C₄H₁₄Cl₄CuN₂ [P2₁/c] / r2SCAN+rVV10 / Cu quadrupolar coupling constant C_Q (absolute value): 51.5 MHz / max. NQR freq. (Cu): 25.8 MHz
strontium copper fluoride (SrCuF₅) [C2/c] / r2SCAN / Cu quadrupolar coupling constant C_Q (absolute value): 44.5 MHz / max. NQR freq. (Cu): 24.9 MHz
CrNiAl2 [P4/mmm] / r2SCAN / Ni quadrupolar coupling constant C_Q (absolute value): 10.9 MHz / max. NQR freq. (Ni): 5.44 MHz / V_zz(Al): 0.64 ×10²¹ V/m² / η_Q(Al): 0.56 / Al quadrupolar coupling constant C_Q (absolute value): 2.26 MHz / max. NQR freq. (Al): 0.642 MHz
sodium indium ruthenium oxide (Na₄In₃RuO₈) [R3̄m] / r2SCAN / Ru quadrupolar coupling constant C_Q (absolute value): 197 MHz / max. NQR freq. (Ru): 59.2 MHz
NiRuGaAl intermetallic [Pmmm] / r2SCAN / Ru quadrupolar coupling constant C_Q (absolute value): 16.0 MHz / max. NQR freq. (Ru): 4.68 MHz / V_zz(Ga): -4.00 ×10²¹ V/m² / η_Q(Ga): 0.92 / Ga quadrupolar coupling constant C_Q (absolute value): 16.5 MHz / max. NQR freq. (Ga): 9.35 MHz
cobalt tin antimonide (CoSn₆Sb) [C2/m] / r2SCAN / Sb quadrupolar coupling constant C_Q (absolute value): 123 MHz / max. NQR freq. (Sb): 34.2 MHz
SnTl₂ClF₅ [I4mm] / r2SCAN+rVV10 / Cl quadrupolar coupling constant C_Q (absolute value): 26.4 MHz / max. NQR freq. (Cl): 13.2 MHz
Li3Lu(BO3)2 [P21/c] / r2SCAN / B quadrupolar coupling constant C_Q (absolute value): 2.71 MHz / max. NQR freq. (B): 1.36 MHz